DFT results

## ruthenium tungsten oxide RuWO5 (space group C2/m)
r2SCAN+rVV10 results
calculated density: 6.12 g/cm3
ΔE vs. competing phases: 347 meV per atom
cohesive energy (E_coh): 5.71 eV atom⁻¹
electronic density of states at the Fermi level N(EF): 0.08 per eV per atom

## barium gallium selenide Ba2GaSe3 (space group P21)
r2SCAN results
calculated density: 5.13 g/cm3
ΔE vs. competing phases: 14 meV per atom
cohesive energy (E_coh): 4.23 eV atom⁻¹

## NiFeHTeO6 (space group P21)
r2SCAN+U results
calculated density: 5.67 g/cm3
ΔE vs. competing phases: 0 meV per atom

## Ni12Ga7GeAs4 (space group Pm)
r2SCAN results
calculated density: 8.14 g/cm3
ΔE vs. competing phases: 39 meV per atom
cohesive energy (E_coh): 4.12 eV atom⁻¹
electronic density of states at the Fermi level N(EF): 0.29 per eV per atom

## manganese gold niobium sulfide MnAuNbS4 (space group I222)
r2SCAN+rVV10 results
calculated density: 4.70 g/cm3
ΔE vs. competing phases: 184 meV per atom
cohesive energy (E_coh): 4.47 eV atom⁻¹

## PtHg2 intermetallic (space group P4/mmm)
r2SCAN results
calculated density: 14.77 g/cm3
ΔE vs. competing phases: 19 meV per atom
cohesive energy (E_coh): 2.31 eV atom⁻¹
electronic density of states at the Fermi level N(EF): 0.30 per eV per atom
experiment: density 15.6 g/cm³ (PtHg2 type, tetragonal, calculated from lattice parameters)

## InSi2Sb (space group P3)
r2SCAN+rVV10 results
calculated density: 4.53 g/cm3
ΔE vs. competing phases: 81 meV per atom
cohesive energy (E_coh): 3.79 eV atom⁻¹
electronic density of states at the Fermi level N(EF): 0.11 per eV per atom

## scandium chromium tantalum oxide ScCrTaO7 (space group P1)
r2SCAN+rVV10 results
calculated density: 5.08 g/cm3
ΔE vs. competing phases: 21 meV per atom
cohesive energy (E_coh): 6.40 eV atom⁻¹

## hafnium tantalum nitride HfTaN3 (space group Ibca)
r2SCAN results
calculated density: 11.01 g/cm3
ΔE vs. competing phases: -32 meV per atom
cohesive energy (E_coh): 7.32 eV atom⁻¹

## molybdenum manganese arsenide MoMn3As3 (space group C2/m)
r2SCAN+rVV10 results
calculated density: 6.93 g/cm3
cohesive energy (E_coh): 3.99 eV atom⁻¹
electronic density of states at the Fermi level N(EF): 0.51 per eV per atom

## titanium phosphide TiP2 (space group P4/nmm)
r2SCAN+rVV10 results
calculated density: 4.29 g/cm3
cohesive energy (E_coh): 4.88 eV atom⁻¹
electronic density of states at the Fermi level N(EF): 0.40 per eV per atom
experiment: TiP2 (phase not stated): density 4.272 g/cm³ (X-ray)

## Sr5C2Te (space group Cm)
r2SCAN results
calculated density: 3.19 g/cm3
ΔE vs. competing phases: 39 meV per atom
cohesive energy (E_coh): 3.85 eV atom⁻¹
electronic density of states at the Fermi level N(EF): 0.28 per eV per atom

## lanthanum vanadium telluride La2VTe4 (space group Pnma)
r2SCAN+rVV10 results
calculated density: 6.41 g/cm3
ΔE vs. competing phases: 69 meV per atom
cohesive energy (E_coh): 4.80 eV atom⁻¹

## β-ZnP2 (space group P21/c)
LAK results
calculated density: 3.46 g/cm3
ΔE vs. competing phases: -153 meV per atom
experiment: density 3.55 g/cm³ (β, monoclinic)

## lanthanum copper oxide LaCu2O4 (space group C2/c)
r2SCAN results
calculated density: 6.51 g/cm3
ΔE vs. competing phases: -13 meV per atom

## B13As3 (space group P1)
r2SCAN+rVV10 results
calculated density: 3.85 g/cm3
ΔE vs. competing phases: 93 meV per atom
cohesive energy (E_coh): 5.80 eV atom⁻¹

## Cs3Ca7Cl2F15 (space group Cmmm)
r2SCAN results
calculated density: 3.59 g/cm3
ΔE vs. competing phases: 49 meV per atom
cohesive energy (E_coh): 5.01 eV atom⁻¹

## gadolinium oxide Gd3O4 (space group Pnma)
r2SCAN+rVV10 results
calculated density: 9.13 g/cm3
ΔE vs. competing phases: 37 meV per atom
cohesive energy (E_coh): 7.02 eV atom⁻¹

## manganese vanadium telluride Mn2VTe5 (space group P-1)
r2SCAN+rVV10 results
calculated density: 6.47 g/cm3
ΔE vs. competing phases: 21 meV per atom
cohesive energy (E_coh): 3.53 eV atom⁻¹
electronic density of states at the Fermi level N(EF): 0.41 per eV per atom

## vanadium silicide VSi2 (space group Fddd)
r2SCAN results
calculated density: 4.74 g/cm3
cohesive energy (E_coh): 5.11 eV atom⁻¹
electronic density of states at the Fermi level N(EF): 0.425 per eV per atom
experiment: VSi2 (hexagonal, P6222): density 4.7 g/cm³

## zirconium copper silicide Zr2CuSi (space group P4/mbm)
r2SCAN results
calculated density: 6.46 g/cm3
ΔE vs. competing phases: 75 meV per atom
cohesive energy (E_coh): 5.57 eV atom⁻¹
electronic density of states at the Fermi level N(EF): 0.70 per eV per atom

## InSnSiN3 (space group Pca21)
r2SCAN+rVV10 results
calculated density: 5.72 g/cm3
ΔE vs. competing phases: 101 meV per atom
cohesive energy (E_coh): 4.70 eV atom⁻¹

## yttrium copper nickel sulfide YCuNiS4 (space group P21/m)
r2SCAN+rVV10 results
calculated density: 4.73 g/cm3
ΔE vs. competing phases: 62 meV per atom
cohesive energy (E_coh): 4.74 eV atom⁻¹
electronic density of states at the Fermi level N(EF): 0.24 per eV per atom

## K12Ga5Ge7H41 (space group Pm)
r2SCAN results
calculated density: 2.21 g/cm3
ΔE vs. competing phases: 2 meV per atom